| formula | case | method | shortest O(adsorbate)-Hf(surface) bond length [Å] | shortest S(adsorbate)-O(surface) bond length [Å] | maximum adsorption-induced S–O bond length change [Å] |
|---|---|---|---|---|---|
| adsorption system of SO2 on hydroxylated HfO2(-111) (monoclinic phase), 2.3 terminal and 2.3 bridging OH nm^-2 | 0.76 intact molecules per nm² | r²SCAN+rVV10 | 2.25 | 1.65 | 0.073 |